DFT results

With r2SCAN, we obtain for a Zn atom (bonded to 4 O; 3.12 Å from the defect) at an O vacancy holding one H (charge -1; as H on metal; the missing O was bonded to 1 In and 3 Zn; nearest metals Zn at 1.5 Å, Zn at 1.9 Å, In at 2.2 Å, Zn at 2.7 Å and Zn at 2.9 Å) in amorphous In-Zn oxide (In:Zn = 1:3) (remark: not checked against measurements; a learned potential made the glass; it may ionize in a larger cell; metals trap two of the electrons, and in HSE06 such forms are almost never as stable as charge +1; without the cell's charged background, about 0.2 eV higher per unit of positive charge; with the core hole its sign may differ) an initial-state Zn 1s binding energy relative to the average for zinc in the defect-free film of -0.06 eV and a defect-induced initial-state shift in the Zn 1s binding energy of the same atom of -0.32 eV.
With r2SCAN, we obtain for a Zn atom (bonded to 3 O; to 4 O without the defect; 3.76 Å from the defect) at an O vacancy holding two H (charge +2; as one H on metal and a hydroxyl; the missing O was bonded to 4 Zn; nearest metals Zn at 1.7 Å, Zn at 2.0 Å, Zn at 2.2 Å, Zn at 2.6 Å and In at 3.1 Å) in amorphous In-Zn oxide (In:Zn = 1:5) (remark: not checked against measurements; a learned potential made the glass; includes a lasting rearrangement of the glass; without the cell's charged background, about 0.2 eV higher per unit of positive charge; with the core hole its sign may differ) an initial-state Zn 1s binding energy relative to the average for zinc in the defect-free film of 0.69 eV and a defect-induced initial-state shift in the Zn 1s binding energy of the same atom of 0.47 eV.
Calculations on a Zn atom (bonded to 4 O; to 3 O without the defect; 1.81 Å from the defect) at an O vacancy (charge 0; the missing O was bonded to 4 Zn; nearest metals Zn at 1.7 Å, Zn at 1.8 Å, Zn at 2.0 Å, Zn at 3.1 Å and Zn at 3.3 Å) in amorphous GaZnO_x (Ga/Zn = 1/2) with r2SCAN (remark: not checked against measurements; a learned potential made the glass; with the core hole its sign may differ) yield an initial-state Zn 1s binding energy relative to the average for zinc in the defect-free film of 0.67 eV and a defect-induced initial-state shift in the Zn 1s binding energy of the same atom of 0.24 eV.